Computed values

According to optB88-vdW, a two-dimensional structure of Pb3Ge5S3Se5 (at the lattice parameters of Sn3Ge5S3Se5) (remark: doubtful) has an ionisation energy of 5.24 eV.
According to PBE, a sheet of Cu2WS2Se2 (+0.8% biaxial strain in its plane) (remark: doubtful) has an ionisation energy of 5.56 eV.
At the PBEsol level, a two-dimensional structure of ordered In0.5Ga0.5S (strained +2% along both in-plane axes) (remark: doubtful) shows an ionisation energy of 6.11 eV.
At the r2SCAN level, a sheet of GeYSbTe4 (remark: doubtful) shows an ionisation energy of 3.62 eV.
According to HSE06, a two-dimensional structure of V2O5 (uniaxial ε = +1.5% along the shortest lattice translation) has an ionisation energy of 9.86 eV.
At the PBE level, a sheet of HfZrS4 (+3.6% uniaxial strain along a shortest lattice vector, other dimensions held) shows an ionisation energy of 6.49 eV.
According to rev-vdW-DF2, a two-dimensional structure of WSeTe (strained +2% along both in-plane axes) (remark: doubtful) has an ionisation energy of 5.37 eV.
According to LAK, a two-dimensional structure of MoSe2 has an ionisation energy of 5.56 eV.